Calculated properties

According to r²SCAN, monoclinic RhGa$_{2}$Si$_{2}$ [C2/m] has an incompressibility of 125 GPa.
At the r²SCAN level, tetragonal HfGe$_{2}$O$_{6}$ [P4$_{2}$/mnm] shows an incompressibility of 238 GPa.
At the r2SCAN+rVV10 level, tetragonal HgIn$_{4}$Te$_{3}$ [I4/mcm] shows an incompressibility of 36 GPa.
According to r²SCAN, cubic ErPdCu$_{4}$ [F$\bar{4}$3m] has an incompressibility of 138 GPa.
According to r²SCAN, orthorhombic AgMg$_{2}$F$_{5}$ [Cmcm] has an incompressibility of 77 GPa.
According to r2SCAN+U, monoclinic Ca$_{4}$MnO$_{5}$ [C2/m] has an incompressibility of 123 GPa.
According to r2SCAN+rVV10, InAlO2 [R-3m] has an incompressibility of 172 GPa.
According to r2SCAN+rVV10, tetragonal LaFeSi [P4/nmm] has an incompressibility of 66 GPa.